DFT results

| crystal | space group | system | method | remark | substitutional energy [eV] |
|---|---|---|---|---|---|
| monoclinic Hg4Zn3Se2Te5 | #8 | Ga_{Hg} (site 3 of 4), substitution level 1/12 | r2SCAN | - | -0.2 |
| rhombohedral LiLuC2O6 | #148 | Ba_{Lu}, substitution level 1/4 | MACE-MPA-0 (machine-learned potential) | - | 2.7 |
| orthorhombic Sr2NiZn3Ga4 | #21 | Hg_{Ga} (site 1 of 3), substitution level 1/12 | PBEsol | - | 0.2 |
| trigonal Ca3Cu2Ni2As4 | #164 | La_{Ca} (next to 6 As and 6 Cu), substitution level 1/9 | PBEsol | - | -0.4 |
| orthorhombic HfPtSi | #62 | Sn_{Si}, substitution level 1/8 | r2SCAN | - | 1.8 |
| Y6ZnTe3S2 | C2/m | Cl substituting for S, 1 in 6 | r2SCAN | - | 1.5 |
| tetragonal Ca2MgPd3Sb4 | #115 | Sc_{Ca}, substitution level 1/8 | HSE06 | - | 0.7 |
| triclinic Rh3Ga5 | #2 | Hg_{Ga} (site 2 of 5), substitution level 1/20 | r²SCAN+rVV10 | - | 1.7 |
| tetragonal YMnCrSi2 | #119 | Fe_{Mn}, substitution level 1/5 | r2SCAN | doubtful | 0.4 |
| tetragonal BaCaMgAu2 | #119 | Cd_{Mg}, substitution level 1/5 | AM05 | doubtful: it includes the strain energy of another functional's geometry | -0.1 |
| rhombohedral HgGeF6 | #148 | Ag_{Hg}, substitution level 1/4 | r²SCAN+D3(BJ)-ATM | - | 1.4 |
| orthorhombic CaMg2Ir | #63 | Pb_{Mg}, substitution level 1/16 | optB88-vdW | doubtful: it includes the strain energy of another functional's geometry | 0.3 |
| cubic Ag4TeO4S | #198 | C_{S}, substitution level 1/4 | r2SCAN | - | 4.2 |
| rhombohedral PtAgBi6 | #148 | Cd_{Ag}, substitution level 1/4 | r2SCAN | - | -0.1 |
| trigonal WVS3Te | #156 | P_{S} (site 5 of 6), substitution level 1/18 | r2SCAN | doubtful: it includes the strain energy of another functional's geometry | 1.2 |
| β-W-type Nb3In | - | Hg_{In}, substitution level 1/8 | MS2 | doubtful: it includes the strain energy of another functional's geometry | 0.3 |
| orthorhombic MgV2O4 | #74 | Al_{Mg}, substitution level 1/4 | optB88-vdW | doubtful: it includes the strain energy of another functional's geometry | 0.3 |
| L10 VIr | #123 | W_{V}, substitution level 1/16 | PET-MAD-S 1.6 (machine-learned potential) | - | 0.6 |
| rhombohedral Ag5Sn | #155 | Cu_{Ag} (next to 10 Ag and 2 Sn), substitution level 1/20 | PET-MAD-S 1.6 (machine-learned potential) | - | 0.4 |
| monoclinic AlVO4 | #12 | Ge_{V}, substitution level 1/6 | WC | doubtful: it includes the strain energy of another functional's geometry | 5.5 |
| tetragonal Mg5IrPd4 | #123 | Pt_{Ir}, substitution level 1/4 | r2SCAN | - | -1.2 |
| hexagonal Ta3CN2 | #187 | H_{N} (site 1 of 2), substitution level 1/16 | MACE-MPA-0 (machine-learned potential) | - | 2.7 |
| monoclinic Ti4Nb3VN8 | #8 | Zr_{Ti} (site 3 of 4), substitution level 1/12 | PBEsol | - | 0.3 |
| tetragonal Mg2ZnGa9 | #123 | Al_{Ga} (site 3 of 4), substitution level 1/18 | r²SCAN+D3(BJ)-ATM | doubtful: it includes the strain energy of another functional's geometry | 0.1 |
| NaAuO2 | P21/m | Li substituting for Na, 1 in 8 | revTPSS | doubtful: it includes the strain energy of another functional's geometry | 0.1 |
| BaAs2O6 | C2/c | Sn substituting for As (6-fold site), 1 in 8 | r²SCAN+D3(BJ) | - | 0.8 |
| tetragonal Zr2TiSn | #123 | Hf_{Zr}, substitution level 1/16 | GAM | doubtful: it includes the strain energy of another functional's geometry | 0.1 |
| In3AlAs3Sb | Pmm2 | P substituting for Sb, 1 in 4 | PBEsol | - | -0.5 |
| HfZr2Se3Te3 | - | Sb_{Te} (site 3 of 3) in a sheet, substitution level 1/9 | PET-OMAD-S (machine-learned potential) | - | 1.5 |
| monoclinic InGa4P4As | #8 | Zn_{Ga} (site 3 of 4), substitution level 1/12 | HSE06 | doubtful: it includes the strain energy of another functional's geometry | 1.3 |
| Zr2Al2Si2C5 | R-3m | Ge substituting for C (4-fold site), 1 in 15 | MS-PBEl | - | 4.5 |
| NiAl8 | I4/mmm | Ga substituting for Al (next to 11 Al and 1 Ni), 1 in 24 | OFR2 | doubtful: it includes the strain energy of another functional's geometry | 0.2 |